Simulation summary

sixth transition state in the aqueous cleavage of the Si-N bond of Si(NH2)2(OH)-NHSiH3 (a cluster model of silicon nitride) by H3PO4, 4 further explicit waters, etchant at 1 mol/L, associative path; at this point: Si-N breaks by B3LYP-D4/C-PCM => Si-N distance (bond to the leaving group) 2.823 Å, magnitude of the imaginary frequency 65 cm-1
gaseous AlMe2Ph, name: dimethyl(phenyl)aluminium by G0W0@ωB97X-D3(BJ)//ωB97X-D3(BJ) (remark: not checked against measurements) => binding energy of occupied level 14 (counted from the highest, with levels of like energy grouped) 21.8 eV, binding energy of occupied level 15 (counted from the highest, with levels of like energy grouped) 23.2 eV, binding energy of occupied level 16 (counted from the highest, with levels of like energy grouped) 26.1 eV
the reaction CH3CNCH3* → CH3CNCH2* + H* on Co/Si-terminated CoSi2(110) by harmonic transition-state theory on r2SCAN+rVV10//rev-vdW-DF2 (remark: the same calculation in rev-vdW-DF2 missed its lab check on barriers) => log10 of the forward rate constant in s⁻¹ (200 °C) 2.1, log10 of the forward rate constant in s⁻¹ (300 °C) 3.9, log10 of the forward rate constant in s⁻¹ (400 °C) 5.2, log10 of the backward rate constant in s⁻¹ (300 °C, per site at unit coverages) 5.7
a-Ga2O3, reaction Ga-O + NH3 → Ga-NH2 + H-O of one molecule with one Ga-O bond, with the unreacted molecule adjacent to a single typical 1.88 Å bond, target Ga 4-fold coordinated by O, leaving O 3-fold by Ga at 123° and 136° to the bond by r2SCAN+rVV10 (remark: a learned potential made the glass; other bonds change too) => distance from the attacked Ga to the leaving O 1.85 Å, distance from the attacked Ga to the molecule's N 2.89 Å, distance from the molecule's N to the transferred H 1.02 Å, distance from the leaving O to the transferred H 3.13 Å
C [#227], substitutional S atom next to a substitutional O atom (S_{C}–O_{C}), charge +1, Cs symmetry, atom: the defect's S, with 3 C as neighbours by r²SCAN => single-atom (Einstein) wavenumber (stiffest axis, with all other atoms held) 640 cm-1, single-atom (Einstein) wavenumber (middle axis, with all other atoms held) 625 cm-1, single-atom (Einstein) wavenumber (softest axis, with all other atoms held) 515 cm-1
bulk CuCl2 [C2/m], etch reaction CuCl2(s) + 2 Hacnac(g) → Cu(acnac)2(g) + 2 HCl(g) (acnac = 4-iminopent-2-en-2-olate) by HSE06-D3(BJ)//r2SCAN+rVV10 (remark: only r2SCAN+rVV10 has a lab check's verdict) => overall reaction energy per atom removed 1.66 eV
a-Ga-Zn-O (cation ratio Ga:Zn = 1:5), O atom (bonded to 1 Ga and 2 Zn; to 1 Ga and 3 Zn without the defect; 1.54 Å from the defect) at interstitial H (charge -1; as a hydroxyl; nearest metals Ga at 2.2 Å, Ga at 2.5 Å, Zn at 2.6 Å, Zn at 2.6 Å and Zn at 2.9 Å) by LAK on r2SCAN geometries (remark: such values missed their lab check; a learned potential made the glass; it may ionize in a larger cell; metals trap two of the electrons, and in HSE06 such forms are almost never as stable as charge +1) => quadrupole coupling C_Q of ¹⁷O -3.30 MHz
intermetallic NiAl [#221], freestanding 0.91-nm-diameter nanowire oriented along the [100] direction, longitudinal transport at 300 K, one 16-atom Al8Ni8 unit per period by r²SCAN (remark: not checked against measurements; magnetic here, unlike the bulk, perhaps spuriously; functionals differ widely on its moments; another spin state competes; another spin state is nearly tied, and may conduct very differently) => share of the ballistic conductance in the majority spin channel 49 %
reaction Ti(CH3)Cl3* → TiCl3* + CH3* on Al-terminated γ-TiAl(110) precovered with 6.6 C2H5 per nm², A = 1.37 nm² by harmonic transition-state theory on RPBE//rev-vdW-DF2 (remark: the barrier may be far too high, as the path may not begin at the reactant's lowest pose; the surface itself rearranges; the layer rearranges into a higher form than its reference, and a lower one may exist; may include a further rebuilding of the surface; may be too fast, as any rise to the separated fragments isn't counted) => log10 of the reaction probability per collision from the gas (300 °C, if the layer doesn't block it) -53.6
alpha-quartz SiO2 [#154], Cu interstitial defect next to substitutional Ge on the Si site (Cu_{i}–Ge_{Si}), charge 0, spin 1/2, about C1 symmetry, nucleus: O with 1 Si at 1.60 Å and 1 Ge at 1.77 Å, 3.44 Å from the atom with the most spin by HSE06 (remark: this charge is never the stable one) => net p spin on the atom (in its PAW sphere) 0.029 electrons
bilayer of H-MoSTe (S-Mo-Te from the bottom) in AbA BcB stacking, stacking notation starts at the bottom, capitals mark anions by HSE06 on r2SCAN+rVV10 geometries (remark: not checked against measurements; rough, as the gap is nearly or fully closed) => calculated band gap 0.15 eV
bare AlN(10-10), F atom (bonded to Al of the surface; one of 2 alike) of reacted XeF2 (split into Xe (on Al) and 2 × F (on Al)), coverage 1.08 per nm² by r2SCAN+rVV10 (remark: other products may be lower) => bond length F-Al (to the surface) 1.67 Å, height above the adsorbate-free surface's top heavy atom 1.6 Å